tetragonal Pb₄SSe₃ (space group #123) by revTPSS -> average volume per atom 28.4 A^3/atom
shandite-type Ni₃Tl₂S₂, +3% biaxial strain in the (10-10) plane by PBEsol -> average volume per atom 17.1 A^3/atom